Compound & Space group & Case & Theory & Remark & Result \\
\hline
Al3Ga2In3As8 & Cm & Ge on the Al site (site 1 of 3), 1 out of 9 & PET-OMat-S+D3(BJ) (machine-learned potential) & - & substitution energy E_sub 1.11 eV \\
ordered Sr0.8Ca0.2O(001) surface & I4/m & 7.6 Å slab & r²SCAN+D3(BJ) & - & calculated band gap 2.93 eV \\
Al2BP2As(11-20) surface & P3m1 & 9.2 Å slab & TM & - & CBM depth below vacuum 4.55 eV \\
SnCd2Pb2Se5 & R-3m & - & HSEsol & - & calculated band gap 0.79 eV \\
CrMo & Pm-3m & - & DFT (r2SCAN) & - & lattice constant a 3.003 angstrom; density 9.070 g/cm^3; avg. NN distance rNN 2.601 angstrom; smallest interatomic separation 2.601 angstrom \\
Al4Cu4WTa3 & Cm & Nb on the Ta site (next to 7 Al, 5 Cu, 1 Ta and 3 W), 1 out of 9 & r²SCAN+SOC & doubtful: it includes the strain energy of another functional's geometry & substitution energy E_sub -0.06 eV \\
HgCd2O3(010) surface & Imm2 & 5.4 Å slab & DFT (r2SCAN) & doubtful & smallest interatomic separation 2.073 angstrom \\
GaAlN2 & Cm & - & PBEsol+D3 & doubtful: it includes the strain energy of another functional's geometry & formation enthalpy -1.04 eV per atom \\
InCs2Br5 & I4mm & - & DFT (r2SCAN) & - & me* 0.53 m₀ \\
CdHgMg4S4Se2 & Pm & - & GLLB-SC & - & mh* (harmonic average over directions) 0.454 m₀ \\
Co2La(11-20) surface & P6/mmm & 5.8 Å slab & PBEsol+SOC & - & vacuum work function 3.33 eV \\
MnPbBr4 & P2/m & nanosheet, 2-layer & DFT (LDA) & - & CBM depth below vacuum 4.24 eV \\
Bi5InLa2 & Cmmm & Hg on the In site, 1 out of 4 & DFT-PBEsol & - & density of states within about 0.4 eV of the Fermi energy 0.597 states/eV per atom \\
In2BaTe4 & Cccm & - & hybrid DFT (HSE06) & - & calculated largest Eg near the Fermi energy 1.722 eV; calculated HOMO-LUMO gap 1.722 eV \\
Sn2Au2Pd & C2/c & neutral interstitial Pd, 30-atom host supercell & HSE12s & - & density of states within about 0.4 eV of the Fermi energy 0.302 states/eV per atom \\
Sn3AgNi3(010) surface & Cm & 6.1 Å slab & hybrid DFT (HSE06) & - & vacuum work function 4.43 eV \\
Co3Ru7 & P-6m2 & Ga on the Co site (site 2 of 2), Ga doping level: 16.7% & DFT (LDA) & - & density of states within about 0.4 eV of the Fermi energy 1.044 states/eV per atom; spin polarization near EF -3.64 %; total magnetic moment per cell 5.077 Bohr magnetons; maximum site-projected spin moment 1.071 Bohr magnetons \\
Rh3RuZr4 & Amm2 & - & DFT (r2SCAN) & - & formation enthalpy -0.83 eV per atom \\
CoRhRu & I4mm & - & PET-OMat-S (machine-learned potential) & - & frequency of the lowest Γ-point optical mode (negative values denote imaginary frequencies) 149.3 cm⁻¹ \\
Pt2YCa(110) surface & Fm-3m & 4.9 Å slab & HSEsol & doubtful: it includes the strain energy of another functional's geometry & surface energy per unit area 0.94 J m⁻² \\
LaK2O6At & Fm-3m & - & LAK & - & calculated largest Eg near the Fermi energy 3.398 eV; calculated HOMO-LUMO gap 1.486 eV \\
GeBiTe3 & P-31m & nanosheet, 4-layer & rVV10 & - & cleavage energy 0.38 J m⁻² \\
Co3Fe(100) surface & I4/mmm & 7.0 Å slab & DFT (r2SCAN) & - & density of states within about 0.2 eV of the Fermi energy 0.689 states/eV per atom; spin polarization near EF -62.96 %; maximum site-projected spin moment 3.165 Bohr magnetons \\
2H-CdI2 & P-3m1 & nanosheet, 4-layer & r²SCAN+rVV10 & - & CBM depth below vacuum 3.83 eV \\